| formula | symmetry | case | theory | remark | result |
|---|---|---|---|---|---|
| reaction Ni(iPr-amd)2* → Ni(iPr-amd)* + iPr-amd* on Al/Ni-terminated NiAl(110) precovered with 7.3 CH3 per nm² | - | 1.64 nm² cell, iPr-amd: N,N'-diisopropylacetamidinate | optB88-vdW//rev-vdW-DF2 | the same calculation in rev-vdW-DF2 missed its lab check on clean surfaces' barriers; the barrier may be too high, as the path starts above the reactants' lowest state; the clean surface was searched harder than the layer; only an estimate, as no saddle converged; it binds differently on the clean surface | transition-state destabilisation relative to the clean surface, both energies referenced to the gas (positive = less stable) 3.47 eV |
| Cl/Au(111) with 13.7 Cl atoms nm⁻² adsorbed on the originally clean surface | - | periodic surface cell, 0.87 nm² in area | rev-vdW-DF2//r²SCAN+rVV10 | a rebuilt layer, which a real surface needn't reach; r2SCAN+rVV10 missed its lab check on level shifts | work function (WF) 7.48 eV; ΔWF vs. unmodified surface 2.04 eV |
| SiH<sub>3</sub>SiH<sub>2</sub> adsorbed on the Si-terminated NiSi<sub>2</sub>(111) surface pre-covered by 9.5 Cl nm⁻² | - | slab area 1.15 × 10⁻¹⁴ cm² per cell | rev-vdW-DF2 | the surface itself rearranges; the layer rearranges into a higher form than its reference, and a lower one may exist | nearest-neighbour distance from adsorbate Si to surface Si 2.42 Å; maximum Si-H bond length within the adsorbate 1.50 Å; adsorbate Si–Si bond length 2.35 Å |
| carbon (C) | Fd-3m | substitutional Li, charge -1, spin 1, about Cs symmetry, nucleus: C with 4 C at 1.53 to 1.55 Å, 4.48 Å from the atom with the most spin, mean of 2 alike | HSE06 | - | ¹³C Fermi contact term a 8.69 MHz; dipolar ¹³C hyperfine coupling constant T (A∥ = a<sub>iso</sub> + 2T) 1.51 MHz; spin density integrated over the atom's Voronoi cell 0.021 electrons; s contribution to the site's PAW-sphere spin magnetisation 0.003 electrons; l = 1 component of the spin population in the atom's PAW sphere 0.014 electrons |
| GaN/Si<sub>3</sub>N<sub>4</sub> heterostructure formed on the polar surfaces of GaN | - | Ga atom (bonded to 3 N at 1.94 to 1.97 Å; 1.9 Å from the defect's centre; 4.0 Å into the GaN from the interface at the N face (000-1) of GaN) at an N vacancy (charge +1; 3.3 Å into the GaN from the interface at the N face (000-1) of GaN) in a stack | HSE06 ΔSCF | atoms' shifts narrowly missed their lab check; one small model of the interface | ΔE<sub>B</sub>(Ga 2p) relative to the same atom in the defect-free system 0.38 eV |
| La_Sr-doped cubic SrTiO<sub>3</sub> (Pm-3m) at 6.25% Sr-site occupancy (1.0×10^21 cm^-3) | - | periodic neutral impurities, r2SCAN lattice of the undoped host, spin-orbit coupling neglected | r2SCAN | not checked against measurements; forms that distort the whole host were lower | height of the Fermi level above the conduction band bottom for rigid-band doping of the pure crystal to the same free-electron density 0.151 eV; rigid-band DOS at E<sub>F</sub> of the host at the same n-type carrier concentration 1.3e+22 per eV per cm³ |
| CH3OH adsorbed on Mo(110) precovered with 1.7 C6H6 per nm² | - | 1.75 nm² cell | rev-vdW-DF2 | this method missed its lab check on clean surfaces; the clean surface's cell may differ in width | change in adsorption energy relative to the clean surface (positive = weaker binding) 0.09 eV |
| intermediate that forms as H<sub>3</sub>PO<sub>4</sub> cleaves the Si–O bond of an aqueous Si(OH)<sub>3</sub>-OSi(OH)<sub>3</sub> cluster representing SiO<sub>2</sub> | - | no further explicit waters, etchant at 1 mol/L, associative path; at this point: adduct | ωB97M-V/SMD//B3LYP-D4 | - | Wiberg bond index of the Si–O bond to the leaving group 0.28; q<sub>IAO</sub>(central Si) 1.91 e; intrinsic atomic orbital (IAO) charge of the departing oxygen -0.83 e |
| bare Rh(111) | - | C atom (bonded to H, 2 C and Ru; one of 4 alike) of intact adsorbed Ru(EtCp)2, coverage 1.01 per nm² | PBEsol ΔSCF on r²SCAN+rVV10 geometries | its lab check passed, but had no case like this; partly dissociated, with a bond stretched by over 18% | C 1s binding energy (referenced to the Fermi level, calibrated to one measured line) 284.70 eV |
| a-InGaZnO<sub>4</sub> obtained at a quenching rate of 3 K ps⁻¹ | - | O atom (neighbours Ga at 1.83 Å (which has 4 O), Zn at 1.97 Å (5 O), In at 2.15 Å (5 O)), defect-free, melt-quenched sample 6, broadened by 1 eV, energy scale aligned to the experimental peak of ZnO | r²SCAN with a full core hole | such values missed their lab check; a learned potential made the glass | oxygen K-edge photoabsorption onset (defined by σ reaching 0.25 Mb) 532.02 eV; O K-edge XAS centroid (528–548 eV) 538.50 eV; O K-edge XANES peak energy (peak 1 of 2) 535.3 eV; O K-edge absorption peak energy (2nd of 2 peaks) 543.0 eV |
| In-Ga-Zn oxide (amorphous, 2:3:1 metal atomic ratio) | - | Ga atom (bonded to 5 O; 3.59 Å from the defect) at an O vacancy (charge 0; the missing O was bonded to 1 In, 2 Ga and 1 Zn; nearest metals In at 1.6 Å, Ga at 1.7 Å, Ga at 2.3 Å, Zn at 2.8 Å and Ga at 3.4 Å) | r2SCAN | not checked against measurements; a learned potential made the glass; with the core hole its sign may differ | Ga 1s BE shift (initial state only) vs. mean Ga BE of the defect-free film 0.12 eV; Ga 1s binding energy shift in the initial-state approximation, relative to the same atom without the defect -0.09 eV |
| alpha-gallium mononitride | - | Cd-Fe pair (Cd<sub>Ga</sub>–Fe<sub>Ga</sub>), charge 0, spin 2, about C1 symmetry, nucleus: Ga with 4 N at 1.93 to 1.97 Å, 3.19 Å from the atom with the most spin | HSE06 | the isotropic part lacks core polarization | ⁶⁹Ga A-tensor eigenvalue of least magnitude 11.5 MHz; intermediate-magnitude principal value of the ⁶⁹Ga hyperfine tensor 12.2 MHz; ⁶⁹Ga A-tensor eigenvalue of largest magnitude 15.9 MHz |
| the transition state of the gas-phase protolysis SiH3N(CH3)2 + PH3 → PH2SiH3 + HN(CH3)2 | - | singlet path | ωB97X-D3(BJ) | - | magnitude of the imaginary vibrational frequency 280 cm-1; sum of Hirshfeld atomic charges Σq over the fragment from reactant 1 0.34 e |
| tantalum(III) nitride (TaN) | P-6m2 | S bound to the N vacancy, S coordinated by 6 Ta and 8 N, vacancy formation energy included, S from H<sub>2</sub>S releasing H<sub>2</sub>, removed N referenced to elemental N | PBEsol on rescaled r²SCAN geometries | not checked against measurements | dissolution energy neglecting zero-point vibrations 2.98 eV; energy of dissolution (r2SCAN ZPVE included) 2.94 eV |
| 4H-SiC | P63mc | N on C's site next to interstitial N, on the quasi-cubic site of C, net spin 1 μB at charge +1 and 0 μB at charge 0, in a metastable form at charge 0 | HISS | it has rearranged away from the named sites; other motions may carry the capture; the carrier changes its orbital on the way; such barriers missed their lab check, and real ones can be far lower | Marcus barrier for electron capture in charge state +1 0.05 eV |
| divanadium nitride (V<sub>2</sub>N) | P-31m | B hopping between interstitial positions | RPBE on rescaled r²SCAN geometries | not checked against measurements; the lowest interstitial has a host atom off its site, which may take a high barrier to reach; in the undisturbed crystal it would dissolve less, bind to vacancies more strongly and perhaps move faster | migration barrier for 3D diffusion without ZPE correction 2.60 eV; ZPE-corrected 3D migration barrier (ZPE from r2SCAN) 2.59 eV |